Computed values

formula & space group & case & method & remark & result \\
\hline
Sr2ScO3Cl & P4/nmm & (100) surface, 6.1 Å film & HSE06 & - & ionization potential 5.13 eV \\
cubic In$_4$Au$_4$AgNi$_7$ & P$\bar{4}$3m & - & PBEsol & doubtful & refractive index at a wavelength of 589 nm 2.386; refractive index at a wavelength of 193 nm 1.445 \\
tetragonal Ga$_4$Ba & I4/mmm & (100) surface plane, 9.1 Å thick & r2SCAN & - & surface energy γ 0.76 J m⁻² \\
rhombohedral TiP$_2$S$_6$ & R3 & - & r²SCAN+D3(BJ) & - & a 5.994 Å; lattice constant c 19.04 Å \\